rev-vdW-DF2 gives cubic BN [F4̄3m, cubic] a ΔE relative to P63/mmc of -2.98 meV/atom.
LDA (VWN) gives hexagonal ScSe [P6̄m2, hexagonal] (remark: doubtful: it includes the strain energy of another functional's geometry) a ΔE relative to P63/mmc of 113.7 meV/atom.